First-principles data

Q: What does LDA give for a Cd_Ni (q = 0) center in rhombohedral CdNiF6 (space group R-3) (vs. pure elements, 32 atoms/cell) (remark: doubtful: the cell isn't fully relaxed)?
A: The defect formation enthalpy ΔHf is 2.6 eV.

Q: What does HSE12 give for orthorhombic SnGeTe3(010) surface (space group Ima2) (18.9 Å thick layer) (remark: doubtful)?
A: The N(E) within ~0.2 eV of EF is 0.134 states/eV per atom.

Task: estimate the optB88-vdW result for a Vac_Pd (q = 0) center in tetragonal ordered Pd2ZnSn0.5Ge0.5 (space group P4/mmm) (32-atom supercell).
Answer: N(E) within ~0.4 eV of EF 0.371 states/eV per atom

Q: What does optB86b-vdW give for Sn substituting for Ga in Ca2Mg3Ga (space group R-3m) (1 in 4)?
A: The N(E) within ~0.4 eV of EF is 0.620 states/eV per atom.

Task: estimate the LDA result for a Bi_Te center in tetragonal ZnNiCu2Te4 (space group I-42m) (1 in every 16 substituted) (remark: doubtful: it includes the strain energy of another functional's geometry).
Answer: substitution energy E_sub 1.0 eV

Q: What does r2SCAN give for a Pt_Zr center in scheelite ZrGeO4 (1 in every 4 substituted)?
A: The substitution energy E_sub is 11.7 eV.

Q: What does r2SCAN give for Sc3RhNi2Si2Ge (space group Pm)?
A: The ΔHf is -0.9 eV per atom.

Q: What does HSE06 give for rhombohedral ordered Cd0.2Zn0.8S0.4Se0.6 (space group R3m)?
A: The calculated direct gap Eg,dir is 2.296 eV.

Task: estimate the r2SCAN result for monoclinic W2Nb3 (space group C2/m).
Answer: mass per unit volume 12.63 g/cc, nearest-neighbor distance averaged over all atoms 2.773 Å, a-axis length 13.39 Å, cell parameter along the b axis 4.555 Å, c lattice constant 5.635 Å and lattice parameter β (conventional cell) 98.53 °

Task: estimate the r2SCAN result for C14 Fe2Hf.
Answer: N(E) within ~0.4 eV of EF 0.489 states/eV per atom, spin polarization around the Fermi energy 3.93 % and max. atomic spin moment ms 2.537 μ_B

Task: estimate the optB88-vdW result for a Li_Ta center (site 2 of 2) in 4Hb-TaS2 (1 in every 12 substituted) (remark: doubtful: it includes the strain energy of another functional's geometry).
Answer: substitution energy E_sub 2.3 eV

Task: estimate the PBEsol result for a Ga_Cd center in α-CdUO4 (1 in every 4 substituted).
Answer: substitution energy E_sub -0.5 eV